La6Al3Ga2Ge [C2] / PET-MAD-S 1.6 (machine-learned potential) (remark: doubtful: the cell and its end members may not have kept one structure) / ΔH_mix relative to La₂AlGa (Amm2) and La₂AlGe (Amm2) 1.351 meV atom⁻¹